| Crystal | Symmetry | Theory | Result |
|---|---|---|---|
| TiNbMnCo | P4mm | r2SCAN | bare intraband plasma frequency ħω_p 4.13 eV; lowest bulk plasmon energy 16.55 eV; solar-weighted absorptance of an optically thick sample 43 %; daylight transmission at 10 nm thickness 13 %; bandwidth of hyperbolic dispersion 0.00 eV; ⟨ε<sub>2</sub>^inter⟩ (800–2500 nm) 23 |
| NbMo2Ge6 | C222 | r2SCAN | bare intraband plasma frequency ħω_p 2.50 eV; lowest unscreened intraband plasma energy over electric-field directions 2.40 eV; lowest bulk plasmon energy 20.01 eV; solar-weighted absorptance of an optically thick sample 45 %; daylight transmission at 10 nm thickness 13 %; bandwidth of hyperbolic dispersion 0.00 eV |